DFT results

According to SCAN, a 2D sheet of GeSb2S4 has a calculated Eg (direct) of 0.523 eV. According to DFT-LDA, the Mn-Co compound Mn3Co4 (space group R-3m, rhombohedral) (-3% biaxial strain in the (0001) plane, other dimensions held) has an average nearest-neighbor distance of 2.321 Å, a shortest Co nearest-neighbour distance of 2.321 Å and a maximum distance from Co to its first-shell neighbors of 2.405 Å. At the DFT (PBEsol) level, the indium manganese fluoride In2MnF4 (space group I4/mmm, tetragonal) shows an average electron effective mass of 0.39 m₀. According to MACE-MPA-0 (machine-learned potential), the gallium aluminum nitride GaAlN2 (space group P3m1, trigonal) (+2.25% shear strain between [11-20] and [1-100]) has an energy difference ΔE with respect to the unstrained lattice of 1.842 meV/atom and a shearing stress of 2.349 GPa.